Computed values

| formula | system | theory | remark | result |
|---|---|---|---|---|
| BP (F-43m) with Be on 1.56% of the B sites (6.7×10²⁰ cm⁻³) | periodic array of neutral dopants, at the undoped r2SCAN lattice, no spin-orbit coupling | r²SCAN | not checked against measurements | root-mean-square matrix element for hole scattering by dopants, multiplied by the cell volume, at wavevector transfer 0.60 Å⁻¹ and 0.33 eV from the band edge 29 eV Å³ |
| InAs (space group F-43m) doped with Hg to 1.1×10²¹ cm⁻³ (6.25% substitution of In) | without spin-orbit coupling, r2SCAN+rVV10 cell size and shape kept as before doping, periodically spaced neutral dopants | HSE06 on r²SCAN geometries | not checked against measurements | root-mean-square matrix element for hole scattering by dopants, multiplied by the cell volume, at wavevector transfer 0.73 Å⁻¹ and 0.26 eV from the band edge 100 eV Å³ |